DFT results

Within r2SCAN meta-GGA, ZrPdZn2 [P21/m] is found to have a Fermi-level DOS projected onto Zr 4d orbitals (per eV per Zr atom) of 1.70, a Fermi-level DOS projected onto Pd 4d orbitals (per eV per Pd atom) of 0.22 and a Fermi-level DOS projected onto Zn 3d orbitals (per eV per Zn atom) of 0.019. Within r2SCAN meta-GGA, Ti$_{2}$RhPdGa$_{2}$ [#187] is found to have a Fermi-level DOS projected onto Ti 3d orbitals (per eV per Ti atom) of 0.88, a Fermi-level DOS projected onto Rh 4d orbitals (per eV per Rh atom) of 0.37, a Fermi-level DOS projected onto Pd 4d orbitals (per eV per Pd atom) of 0.16, a Fermi-level DOS projected onto Ga 4s orbitals (per eV per Ga atom) of 0.034 and a Fermi-level DOS projected onto Ga 4p orbitals (per eV per Ga atom) of 0.22. Within r2SCAN meta-GGA, La$_{2}$MnNiSi$_{4}$ [#38] is found to have a Fermi-level DOS projected onto La 5d orbitals (per eV per La atom) of 0.38, a Fermi-level DOS projected onto La 4f orbitals (per eV per La atom) of 0.082, a Fermi-level DOS projected onto Mn 3d orbitals (per eV per Mn atom) of 0.78, a Fermi-level DOS projected onto Ni 3d orbitals (per eV per Ni atom) of 0.49 and a Fermi-level DOS projected onto Si 3p orbitals (per eV per Si atom) of 0.19. Ti$_{5}$Pt$_{6}$Cu [#71] was studied in r2SCAN meta-GGA, where its Fermi-level DOS projected onto Ti 3d orbitals (per eV per Ti atom) equals 0.85, its Fermi-level DOS projected onto Pt 5d orbitals (per eV per Pt atom) equals 0.23 and its Fermi-level DOS projected onto Cu 3d orbitals (per eV per Cu atom) equals 0.15. Pd$_{6}$BiSb [#123] was studied in r2SCAN meta-GGA, where its Fermi-level DOS projected onto Pd 4d orbitals (per eV per Pd atom) equals 0.68, its Fermi-level DOS projected onto Bi 6s orbitals (per eV per Bi atom) equals 0.073, its Fermi-level DOS projected onto Bi 6p orbitals (per eV per Bi atom) equals 0.94, its Fermi-level DOS projected onto Sb 5s orbitals (per eV per Sb atom) equals 0.051 and its Fermi-level DOS projected onto Sb 5p orbitals (per eV per Sb atom) equals 1.19. Within r2SCAN meta-GGA, TiGeSe [#129] is found to have a Fermi-level DOS projected onto Ti 3d orbitals (per eV per Ti atom) of 0.57, a Fermi-level DOS projected onto Ge 4s orbitals (per eV per Ge atom) of 0.011, a Fermi-level DOS projected onto Ge 4p orbitals (per eV per Ge atom) of 0.059 and a Fermi-level DOS projected onto Se 4p orbitals (per eV per Se atom) of 0.041. Within r2SCAN meta-GGA, La$_{2}$TaPt$_{3}$Si$_{4}$ [#115] is found to have a Fermi-level DOS projected onto La 5d orbitals (per eV per La atom) of 0.33, a Fermi-level DOS projected onto La 4f orbitals (per eV per La atom) of 0.051, a Fermi-level DOS projected onto Ta 5d orbitals (per eV per Ta atom) of 1.41, a Fermi-level DOS projected onto Pt 5d orbitals (per eV per Pt atom) of 0.16 and a Fermi-level DOS projected onto Si 3p orbitals (per eV per Si atom) of 0.14. Ti$_{2}$NiSb$_{2}$ [#194] was studied in r2SCAN meta-GGA, where its Fermi-level DOS projected onto Ti 3d orbitals (per eV per Ti atom) equals 0.87, its Fermi-level DOS projected onto Ni 3d orbitals (per eV per Ni atom) equals 0.26, its Fermi-level DOS projected onto Sb 5s orbitals (per eV per Sb atom) equals 0.005 and its Fermi-level DOS projected onto Sb 5p orbitals (per eV per Sb atom) equals 0.047. ErMnSn2 [Pbam] was studied in r2SCAN meta-GGA, where its Fermi-level DOS projected onto Er 5d orbitals (per eV per Er atom) equals 0.65, its Fermi-level DOS projected onto Mn 3d orbitals (per eV per Mn atom) equals 0.70, its Fermi-level DOS projected onto Sn 5s orbitals (per eV per Sn atom) equals 0.039 and its Fermi-level DOS projected onto Sn 5p orbitals (per eV per Sn atom) equals 0.33. BaYIn [#129] was studied in r2SCAN meta-GGA, where its Fermi-level DOS projected onto Ba 5d orbitals (per eV per Ba atom) equals 0.086, its Fermi-level DOS projected onto Y 4d orbitals (per eV per Y atom) equals 0.42, its Fermi-level DOS projected onto In 5s orbitals (per eV per In atom) equals 0.002 and its Fermi-level DOS projected onto In 5p orbitals (per eV per In atom) equals 0.14. Zr$_{5}$Si$_{3}$ [#140] was studied in r2SCAN meta-GGA, where its Fermi-level DOS projected onto Zr 4d orbitals (per eV per Zr atom) equals 1.09 and its Fermi-level DOS projected onto Si 3p orbitals (per eV per Si atom) equals 0.15. CaY$_{5}$ [#38] was studied in r2SCAN meta-GGA, where its Fermi-level DOS projected onto Ca 3d orbitals (per eV per Ca atom) equals 0.39 and its Fermi-level DOS projected onto Y 4d orbitals (per eV per Y atom) equals 0.77.